GaAl3As3Bi (R3m); PET-OMAD-S (machine-learned potential); G_H: 30.10 GPa; E_Hill: 76.86 GPa; C11: 104.0 GPa; C12: 37.84 GPa; C13: 31.69 GPa; C33: 106.0 GPa
Pt4Pd5Ge4 (I4/m); PET-OMat-S (machine-learned potential); G_H: 17.77 GPa; E_Hill: 51.25 GPa; C11: 146.4 GPa; C12: 140.3 GPa; C13: 139.6 GPa; C33: 216.9 GPa
MgLaAu2Zn2 (C2/m); SevenNet-l3i5 (machine-learned potential); G_H: 15.19 GPa; E_Hill: 42.67 GPa; C11: 121.1 GPa; C12: 88.89 GPa; C13: 50.21 GPa; C33: 84.65 GPa
Sc2CrH6 (Fm-3m); PET-OMat-S+D3(BJ) (machine-learned potential); G_H: 69.49 GPa; E_Hill: 171.6 GPa; C11: 215.3 GPa; C12: 54.06 GPa; C44: 62.92 GPa; Poisson's ratio ν_H in the Hill approximation: 0.235
TaNb10 (C2/m); PET-MAD-S 1.6 (machine-learned potential); G_H: 13.31 GPa; E_Hill: 38.37 GPa; Poisson's ratio ν_H in the Hill approximation: 0.441; speed of sound (longitudinal, polycrystalline): 3.709 km/s; speed of sound (shear waves, polycrystal): 1.204 km/s; θ_D from elastic constants: 155.0 K
Ga2Al3PSb3As (C2); MACE-MPA-0 (machine-learned potential); G_H: 29.36 GPa; E_Hill: 75.52 GPa; maximum phonon frequency at Γ (simulation cell): 364.3 cm⁻¹; energy relative to the composition-weighted average of Ga2Al3PAs4 and Ga2Al3PSb4 in their Imm2 forms: 9.372 meV atom⁻¹; Poisson's ratio ν_H in the Hill approximation: 0.286; empirically estimated Vickers hardness: 4.433 GPa
La4Ru4AlGa (C2); MACE-MPA-0 (machine-learned potential); G_H: 19.43 GPa; E_Hill: 54.20 GPa; maximum phonon frequency at Γ (simulation cell): 306.4 cm⁻¹; energy relative to the composition-weighted average of La2Ru2Al and La2Ru2Ga in their C2/c forms: -1.387 meV atom⁻¹; Poisson's ratio ν_H in the Hill approximation: 0.395; speed of sound (longitudinal, polycrystalline): 3.756 km/s
Ca2TeF2 (Fmmm); r2SCAN meta-GGA; G_H: 31.68 GPa; E_Hill: 80.81 GPa; Poisson's ratio ν_H in the Hill approximation: 0.275; speed of sound (longitudinal, polycrystalline): 4.953 km/s; speed of sound (shear waves, polycrystal): 2.758 km/s; θ_D from elastic constants: 339.1 K
Ca3Ir4Sn4 (I-43m); SevenNet-l3i5 (machine-learned potential); G_H: 12.66 GPa; E_Hill: 36.38 GPa; C11: 103.0 GPa; C12: 91.55 GPa; C44: 21.40 GPa; Poisson's ratio ν_H in the Hill approximation: 0.436
MgCdZn2Te4 (R3m); PET-OMat-S (machine-learned potential); G_H: 15.51 GPa; E_Hill: 40.82 GPa; C11: 59.88 GPa; C12: 25.94 GPa; C13: 22.73 GPa; C33: 70.56 GPa
Pb4GeTe5 (I4); DFT (PBEsol); G_H: 25.34 GPa; E_Hill: 63.34 GPa; C11: 111.6 GPa; C12: 20.41 GPa; C13: 4.37 GPa
CoAg3Cu2 (C2/m); MACE-MPA-0 (machine-learned potential); G_H: 31.52 GPa; E_Hill: 86.10 GPa; Poisson's ratio ν_H in the Hill approximation: 0.366; speed of sound (longitudinal, polycrystalline): 3.978 km/s; speed of sound (shear waves, polycrystal): 1.830 km/s; θ_D from elastic constants: 249.0 K
Hf3ZrPd4Ge4 (Pm); PET-OMat-S+D3(BJ) (machine-learned potential); G_H: 77.70 GPa; E_Hill: 201.3 GPa; maximum phonon frequency at Γ (simulation cell): 254.2 cm⁻¹; energy relative to the composition-weighted average of ZrPdGe and HfPdGe in their Pnma forms: -0.539 meV atom⁻¹; Poisson's ratio ν_H in the Hill approximation: 0.295; speed of sound (longitudinal, polycrystalline): 4.883 km/s
MgLa2Y (C2/m); MACE-MPA-0 (machine-learned potential); G_H: 20.88 GPa; E_Hill: 51.64 GPa; C11: 60.67 GPa; C12: 9.97 GPa; C13: 27.13 GPa; C33: 44.06 GPa
CdHg2S3 (Imm2); DFT (PBEsol); G_H: 16.29 GPa; E_Hill: 44.85 GPa; Poisson's ratio ν_H in the Hill approximation: 0.377; speed of sound (longitudinal, polycrystalline): 3.502 km/s; speed of sound (shear waves, polycrystal): 1.558 km/s; θ_D from elastic constants: 178.6 K
La2RhAl4Ge2 (I4/mmm); PET-OMAD-S (machine-learned potential); G_H: 35.19 GPa; E_Hill: 92.31 GPa; C11: 145.8 GPa; C12: 54.72 GPa; C13: 47.16 GPa; C33: 145.8 GPa